Calculated properties

1. monoclinic ZnCd₂MgO₄ in Pm, monoclinic: MACE-MPA-0 (machine-learned potential) bulk elastic modulus 103 GPa
2. Nb8Ga in Fmmm: SevenNet-l3i5 (machine-learned potential) bulk elastic modulus 165 GPa
3. rhombohedral AlAuS₂ in R3̄m, rhombohedral: r2SCAN bulk elastic modulus 89 GPa
4. monoclinic Al₂CuPt in Cm, monoclinic: PBEsol bulk elastic modulus 152 GPa
5. tetragonal SnHgAg₂S₄ in I4̄2m, tetragonal: PBEsol bulk elastic modulus 62 GPa
6. orthorhombic ZnCd₂MgTe₄ in Amm2, orthorhombic: PBEsol bulk elastic modulus 42 GPa
7. monoclinic La₄Se₃SPo₂ in Cm, monoclinic: r2SCAN bulk elastic modulus 50 GPa
8. orthorhombic CdSbP in I2₁2₁2₁, orthorhombic: PBEsol bulk elastic modulus 40 GPa
9. rhombohedral RuKSe₂ in R3m, rhombohedral: PBEsol bulk elastic modulus 59 GPa
10. Ag2SiTe3 in P21/c: r2SCAN bulk elastic modulus 30 GPa
11. rhombohedral NiNaCl₃ in R3̄, rhombohedral: HISS bulk elastic modulus 35 GPa
12. orthorhombic InAl₄NAs₄ in Imm2, orthorhombic: MACE-MPA-0 (machine-learned potential) bulk elastic modulus 79 GPa